DFT results

We ran r²SCAN+rVV10 with HSE06 band edges on C_i in cubic AlSb (remark: a lower state may be missing; spin-orbit coupling matters here, and is left out) and found that its (+/0) defect level above the top of the valence band is 0.30 eV and its (+/0) defect level below the bottom of the conduction band is 1.46 eV.

When Mn on Ge's site in GeSi3 (space group P-4m2) (an ordered alloy) is calculated with DD-RSH-CAM (remark: less sure for a partly filled d or f shell; this method missed its lab check), the (0/−) defect level above the top of the valence band is 0.48 eV and the (0/−) defect level below the bottom of the conduction band is 0.41 eV.

We ran HISS on Br_O in α-Al2O3 (space group R-3c, No. 167) (net spin 2 μB at charge +3 and 1 μB at charge +2) (remark: one charge is never the lowest (negative U); the spin is unsure; this method missed its lab check) and found that its (3+/2+) defect level above the top of the valence band is 1.15 eV and its (3+/2+) defect level below the bottom of the conduction band is 8.30 eV.

When a nearest-neighbor H_i–V_Al pair in 2H-AlN (in its lowest form at each charge) is calculated with DD-r²SCAN (remark: the spin is unsure; not checked against measurements), the (0/−) defect level above the top of the valence band is 2.44 eV, the pressure coefficient of ε(0/-1) − E_V is -5 meV/GPa and the pressure coefficient of E_C − ε(0/-1) is 48 meV/GPa.

We ran HSE06 on a vanadium-on-Si substitution in 4H-CSi (on the quasi-cubic site of Si, net spin 1 μB at charge 0 and 2 μB at charge -1) and found that its (0/−) defect level above the top of the valence band is 1.96 eV and its (0/−) defect level below the bottom of the conduction band is 1.18 eV.

When a nearest-neighbor H_i–Al_Y pair in cubic O3Y2 (in its lowest form at each charge) is calculated with DD-r²SCAN (remark: not checked against measurements), the (2+/+) defect level above the top of the valence band is 1.41 eV, the pressure coefficient of ε(+2/+1) − E_V is -18 meV/GPa and the pressure coefficient of E_C − ε(+2/+1) is 47 meV/GPa.

When Zn_Si in alpha-quartz O2Si (net spin 1 μB at charge +1 and 0 μB at charge 0, in a metastable form at charge +1) is calculated with HSE06 (remark: it has rearranged away from the named sites; the same atoms are lower as another defect), the (+/0) defect level above the top of the valence band is 0.80 eV and the (+/0) defect level below the bottom of the conduction band is 7.02 eV.

We ran DD-RSH-CAM on Pt_Al in Al7GaN8 (space group Cm, No. 8) (an ordered alloy, on the 2a site with 4 N neighbours at a mean 1.90 Å) (remark: spin-orbit coupling matters here, and is left out; less sure for a partly filled d or f shell) and found that its (2+/+) defect level above the top of the valence band is 0.87 eV, its (2+/+) defect level below the bottom of the conduction band is 5.12 eV, its (+/0) defect level above the top of the valence band is 1.83 eV, its (+/0) defect level below the bottom of the conduction band is 4.16 eV, its (0/−) defect level above the top of the valence band is 3.33 eV and its (0/−) defect level below the bottom of the conduction band is 2.66 eV.

When H on Sb's site in zinc-blende GaSb (space group F-43m) is calculated with DD-RSH-CAM (remark: an unsure finite-size correction; a charge may not be stable; spin-orbit coupling matters here, and is left out), the (2+/0) defect level above the top of the valence band is 0.05 eV and the (2+/0) defect level below the bottom of the conduction band is 0.96 eV.

We ran HSE06 on Mn on Mo's site beside a vacancy of Te in free-standing monolayer 2H-MoTe2 (remark: the defect holds the carrier little better than the perfect sheet does; such values missed their lab check) and found that its (−/2−) defect level above the top of the valence band is 1.70 eV, its (−/2−) defect level below the bottom of the conduction band is -0.13 eV and its ε(-1/-2) vs. vacuum is -3.51 eV.

We ran G0W0 from r²SCAN + r²SCAN relaxation energies on As_i in HfO4Zr (space group P-1, No. 2) (an ordered alloy) (remark: a lower state may be missing; the host's gap may be too narrow; not converged with the cell's size; not checked against measurements) and found that its (−/3−) defect level above the top of the valence band is 4.54 eV.

When Ba_C in C (space group Fd-3m, No. 227) is calculated with HSE06 (remark: not converged with the cell's size; the host's gap may be too narrow), the (2+/+) defect level above the top of the valence band is 1.28 eV, the (2+/+) defect level below the bottom of the conduction band is 4.02 eV, the (+/0) defect level above the top of the valence band is 1.71 eV, the (+/0) defect level below the bottom of the conduction band is 3.59 eV, the (0/−) defect level above the top of the valence band is 3.59 eV and the (0/−) defect level below the bottom of the conduction band is 1.71 eV.

We ran r²SCAN+rVV10 with spin–orbit coupling on an adatom of Bi on free-standing monolayer InSe (remark: the same atoms are lower as another defect; such values missed their lab check) and found that its (0/−) defect level above the top of the valence band is 2.52 eV, its (0/−) defect level below the bottom of the conduction band is -0.47 eV and its ε(0/-1) vs. vacuum is -3.72 eV.

When Sn_S in free-standing monolayer penta-PdS2 is calculated with r²SCAN+rVV10 with spin–orbit coupling (remark: such values missed their lab check), the (+/0) defect level above the top of the valence band is -0.64 eV, the (+/0) defect level below the bottom of the conduction band is 2.06 eV, the ε(+1/0) vs. vacuum is -6.39 eV, the (0/−) defect level above the top of the valence band is 1.29 eV, the (0/−) defect level below the bottom of the conduction band is 0.13 eV and the ε(0/-1) vs. vacuum is -4.46 eV.

When interstitial Mg in Al2SbAs (space group P-4m2) (an ordered alloy) is calculated with HSE06 (remark: a lower state may be missing; spin-orbit coupling matters here, and is left out; a less sure level; may be too deep; a charge may not be stable; this method missed its lab check), the (2+/+) defect level above the top of the valence band is 1.13 eV, the (2+/+) defect level below the bottom of the conduction band is 0.25 eV, the (+/0) defect level above the top of the valence band is 1.32 eV and the (+/0) defect level below the bottom of the conduction band is 0.05 eV.

We ran HISS on Au_i in beta-N4Si3 (net spin 0 μB at charge +1 and 1 μB at charge 0) (remark: this method missed its lab check) and found that its (+/0) defect level above the top of the valence band is 3.94 eV and its (+/0) defect level below the bottom of the conduction band is 2.68 eV.

When Ti_i in B4C (space group Cm, No. 8) is calculated with G0W0 from r²SCAN + r²SCAN relaxation energies (remark: a lower state may be missing; less sure for a partly filled d or f shell; an unsure finite-size correction; a charge may not be stable; the host's gap may be too narrow; not converged with the cell's size; not checked against measurements), the (3+/2+) defect level above the top of the valence band is 0.29 eV.

When Ti on Mo's site beside an adatom of H in free-standing monolayer 2H-MoSe2 is calculated with r²SCAN+rVV10 with spin–orbit coupling (remark: depends on the cell's size; the same atoms are lower as another defect; such values missed their lab check), the (+/0) defect level above the top of the valence band is -0.24 eV, the (+/0) defect level below the bottom of the conduction band is 1.71 eV and the ε(+1/0) vs. vacuum is -5.72 eV.

We ran r²SCAN+rVV10 on Ga_Se defect in a free-standing GaSe monolayer (remark: such values missed their lab check) and found that its (0/−) defect level above the top of the valence band is 1.31 eV, its (0/−) defect level below the bottom of the conduction band is 1.28 eV and its ε(0/-1) vs. vacuum is -4.78 eV.

We ran HSE06 on N on O's site in Pb2ZrTiO6 (space group R3m) (on the 9b site with 1 Zr + 1 Ti + 1 Pb neighbours at a mean 2.19 Å) (remark: an unsure finite-size correction; the host's gap is unsure; not checked against measurements) and found that its (5+/4+) defect level above the top of the valence band is 1.06 eV and its (5+/4+) defect level below the bottom of the conduction band is 2.87 eV.

We ran DD-RSH-CAM + a hydrogenic model with r²SCAN's band mass on Sn_In in zinc-blende InSb (remark: an unsure finite-size correction; spin-orbit coupling matters here, and is left out; this method missed its lab check) and found that its (+/0) defect level above the top of the valence band is 0.44 eV and its (+/0) defect level below the bottom of the conduction band is 0.00 eV.

We ran DD-RSH-CAM on interstitial P in rutile GeO2 (space group P42/mnm) (remark: a lower state may be missing; an unsure finite-size correction; the host's gap may be too wide; this method missed its lab check) and found that its (5+/3+) defect level above the top of the valence band is 3.29 eV and its (5+/3+) defect level below the bottom of the conduction band is 1.95 eV.

We ran r²SCAN+rVV10 on a single S vacancy in suspended monolayer 2H-MoS2 subjected to 4% equibiaxial tension (remark: such values missed their lab check) and found that its (0/−) defect level above the top of the valence band is 0.88 eV, its (0/−) defect level below the bottom of the conduction band is 0.00 eV and its ε(0/-1) vs. vacuum is -5.03 eV.

When Sn-site Ga in free-standing 1T-SnS2 single layer is calculated with dielectric-dependent range-separated hybrid r²SCAN (remark: the defect holds the carrier little better than the perfect sheet does; the same atoms are lower as another defect; such values missed their lab check), the (2+/+) defect level above the top of the valence band is -0.05 eV, the (2+/+) defect level below the bottom of the conduction band is 3.64 eV and the ε(+2/+1) vs. vacuum is -8.08 eV.

In the lab, Ge (Fd-3m) shows a defect level above the valence band of 0.035 eV (for Zn, double acceptor, first level) and a defect level above the valence band of 0.03 eV (for Zn, double acceptor, first ionization). We ran r²SCAN with HSE06 band edges on Zn_Ge in α-Ge (remark: an unsure finite-size correction; spin-orbit coupling matters here, and is left out; this method missed its lab check) and found that its (−/2−) defect level above the top of the valence band is 0.26 eV and its (−/2−) defect level below the bottom of the conduction band is 0.50 eV.

When manganese substituting for tungsten next to one hydrogen adatom in free-standing monolayer 2H-WSe2 is calculated with r²SCAN+rVV10 with spin–orbit coupling (remark: the same atoms are lower as another defect; such values missed their lab check), the (−/2−) defect level above the top of the valence band is 2.10 eV, the (−/2−) defect level below the bottom of the conduction band is -0.69 eV and the ε(-1/-2) vs. vacuum is -2.99 eV.

When C_Hf in o-HfO2 (space group Pca21, No. 29) is calculated with r²SCAN with HSE06 band edges (remark: a charge may not be stable; the host's gap may be too narrow), the (2−/3−) defect level above the top of the valence band is 4.77 eV and the (2−/3−) defect level below the bottom of the conduction band is 1.31 eV.

When As_N in Al7InN8 (space group Cm, No. 8) (an ordered alloy, on the 2a site with 4 Al neighbours at a mean 1.94 Å) is calculated with DD-RSH-CAM (remark: an unsure finite-size correction), the (6+/2+) defect level above the top of the valence band is 0.61 eV and the (6+/2+) defect level below the bottom of the conduction band is 4.62 eV.

We ran r2SCAN on Mn_Si in diamond cubic Si (in its lowest form at each charge) (remark: one charge would lose its carrier to a band) and found that its (−/2−) defect level above the top of the valence band is 0.90 eV, its pressure coefficient of ε(-1/-2) − E_V is 7 meV/GPa and its pressure coefficient of E_C − ε(-1/-2) is -25 meV/GPa.

When a vacancy of N next to interstitial H in wurtzite GaN (space group P63mc) (net spin 0 μB at charge +2 and 1 μB at charge +1) is calculated with DD-r²SCAN (remark: one charge is never the lowest (negative U)), the (2+/+) defect level above the top of the valence band is 2.73 eV and the (2+/+) defect level below the bottom of the conduction band is 0.96 eV.

In experiments on InP (F-43m), the defect level above the valence band is 41.3 meV (for C, acceptor). When C_In in zinc-blende InP (space group F-43m, No. 216) is calculated with r²SCAN+rVV10 with HSE06 band edges (remark: this method missed its lab check), the (+/0) defect level above the top of the valence band is 0.88 eV, the (+/0) defect level below the bottom of the conduction band is 0.54 eV, the (0/−) defect level above the top of the valence band is 1.25 eV and the (0/−) defect level below the bottom of the conduction band is 0.17 eV.

When Ti adatom on free-standing monolayer 2H-WS2 is calculated with r²SCAN+rVV10 with spin–orbit coupling (remark: the same atoms are lower as another defect; such values missed their lab check), the (+/0) defect level above the top of the valence band is 1.06 eV, the (+/0) defect level below the bottom of the conduction band is 0.65 eV, the ε(+1/0) vs. vacuum is -4.66 eV, the (0/−) defect level above the top of the valence band is 2.04 eV, the (0/−) defect level below the bottom of the conduction band is -0.33 eV and the ε(0/-1) vs. vacuum is -3.68 eV.